## KCu2TaSe4 in Ama2
r2SCAN results
ε$_{elec}$ from r2SCAN: 5.57